Computed values

| Crystal | Symmetry | Case | Functional | Average volume per atom [Å^3/atom] |
|---|---|---|---|---|
| O4 Sn2 Th1 | I4/mmm | - | r²SCAN+rVV10 | 16.4 |
| O5 V1 Zn3 | Cmcm | - | r²SCAN+U | 11.4 |
| Ba3Ru2P4 | C2/m | - | r²SCAN | 26.9 |
| La3Ni | Cmcm | - | r²SCAN | 31.2 |
| Cr1 Sn4 Ti2 | Cmce | - | r²SCAN | 21.1 |
| K2 O9 Se2 V1 | P2₁2₁2₁ | - | r²SCAN+U+rVV10 | 15.5 |
| Fe1 O5 Ru1 Sc1 | P2₁/c | - | r²SCAN+U | 13.8 |
| O4 Pd1 Ti1 | P2₁/c | no spin | r²SCAN | 10.4 |
| Na2Mn3SiO6 | P-31m | - | r²SCAN+U | 11.0 |
| Ge1 Ti5 | Cmmm | - | r²SCAN | 16.9 |
| C1 Nb3 | P2₁/m | - | r²SCAN | 15.1 |
| O1 Sc1 Sr1 | P2/m | - | r²SCAN | 26.7 |